With r²SCAN+rVV10 with HSE06 band edges, we obtain for the Y(0001)–LiYF4(101) (scheelite type) interface an electron Schottky barrier of 2.27 eV.

Calculations on orthorhombic ZrGe2(010) on top of B1 MgO(100) with r²SCAN+rVV10 with HSE06 band edges (remark: this method failed a lab check: a barrier's change between two metals on one substrate) yield an electron Schottky barrier of 2.52 eV and a hole Schottky barrier of 4.17 eV.

Calculations on A15 Nb3Te(110) on top of orthorhombic CaTiO3(100) with r²SCAN+rVV10 with HSE06 band edges (remark: this method failed a lab check: a barrier's change between two metals on one substrate) yield an electron Schottky barrier of 0.188 eV and a hole Schottky barrier of 3.74 eV.

Calculations on face-centered cubic Pt(110) on top of B3 BeTe(110) with r²SCAN+rVV10 with HSE06 band edges (remark: this method failed a lab check: a barrier's change between two metals on one substrate) yield an electron Schottky barrier of 1.85 eV and a hole Schottky barrier of 0.536 eV.

With r²SCAN+rVV10 with HSE06 band edges, we obtain for tetragonal TiAl(110) on top of cubic BaSnO3(110), fit 2 (remark: this method failed a lab check: a barrier's change between two metals on one substrate) an electron Schottky barrier of -0.860 eV and a hole Schottky barrier of 3.44 eV.

Calculations on full-Heusler Co2FeAl(100) on top of tetragonal SnF4(001) with r²SCAN+rVV10 with HSE06 band edges (remark: this method failed a lab check: a barrier's change between two metals on one substrate) yield an electron Schottky barrier of -0.0288 eV and a hole Schottky barrier of 5.57 eV.

With r²SCAN with HSE06 band edges, we obtain for the ZnS(110)/ErSi interface (remark: this method failed a lab check: a barrier's change between two contacts on one III–V crystal; this method failed a lab check: a barrier's change between two nitrides or other such compounds on Si or Ge; 4f levels left out) an electron Schottky barrier of 1.60 eV and a hole Schottky barrier of 1.76 eV.

With r²SCAN+rVV10 with HSE06 band edges, we obtain for D88 Ti5Si3(10-10) on top of orthorhombic MgSiN2(010) (remark: this method failed a lab check: a barrier's change between two metals on one substrate) an electron Schottky barrier of 2.58 eV and a hole Schottky barrier of 3.00 eV.

Calculations on the Ga2AsSb(110)/C49-TiSi2 interface with r²SCAN with HSE06 band edges (remark: this method failed a lab check: a barrier's change between two contacts on one III–V crystal; this method failed a lab check: a barrier's change between two nitrides or other such compounds on Si or Ge) yield an electron Schottky barrier of 0.163 eV and a hole Schottky barrier of 0.249 eV.

With r²SCAN+rVV10 with HSE06 band edges, we obtain for cubic ZrN(100) on top of B1 KF(100) (remark: this method failed a lab check: a barrier's change between two metals on one substrate) an electron Schottky barrier of 0.561 eV and a hole Schottky barrier of 7.84 eV.

With r²SCAN with HSE06 band edges, we obtain for the BeTe(001)/CaSi interface (remark: this method failed a lab check: a barrier's change between two contacts on one III–V crystal; this method failed a lab check: a barrier's change between two nitrides or other such compounds on Si or Ge) an electron Schottky barrier of 1.44 eV and a hole Schottky barrier of 0.968 eV.

Calculations on the Ta(110)–MgTiO3(10−14) (ilmenite type) interface with r²SCAN+rVV10 with HSE06 band edges yield an electron Schottky barrier of 0.819 eV.

Calculations on tetragonal TiSb2(110) on top of hexagonal AlN(10-10), fit 2 with r²SCAN+rVV10 with HSE06 band edges (remark: this method failed a lab check: a barrier's change between two metals on one substrate) yield an electron Schottky barrier of 2.59 eV and a hole Schottky barrier of 3.06 eV.

With r²SCAN+rVV10 with HSE06 band edges, we obtain for tetragonal CrO2(100) on top of tetragonal GeO2(100) (remark: this method failed a lab check: a barrier's change between two metals on one substrate) an electron Schottky barrier of 2.28 eV and a hole Schottky barrier of 1.47 eV.

Calculations on Fm-3m TiC(100) on Pm-3m BaSnO3(110), fit 3 with r²SCAN+rVV10 with HSE06 band edges (remark: this method failed a lab check: a barrier's change between two metals on one substrate) yield an electron Schottky barrier of -0.490 eV and a hole Schottky barrier of 3.07 eV.

Calculations on the ZnS(001)/Os interface with r²SCAN with HSE06 band edges (remark: this method failed a lab check: a barrier's change between two contacts on one III–V crystal; this method failed a lab check: a barrier's change between two nitrides or other such compounds on Si or Ge) yield an electron Schottky barrier of 1.18 eV and a hole Schottky barrier of 2.18 eV.